compound & system & theory & remark & thermodynamic transition level ε(+1/0) relative to the valence band maximum of amorphous Si$_{3}$N$_{4}$ [eV] & thermodynamic transition level ε(0/-1) relative to the valence band maximum of amorphous Si$_{3}$N$_{4}$ [eV] \\
\hline
N vacancy near the interface of SiO$_{2}$ on Si$_{3}$N$_{4}$ & at a depth of 1.8 Å in amorphous Si$_{3}$N$_{4}$ from interface 1, 3-fold coordinated by Si & TASK & one site in one model; a metastable level in HSE06; the defect moves or rebonds away from this site; the same calculation in HSE06 missed its lab check & 2.10 & 1.68 \\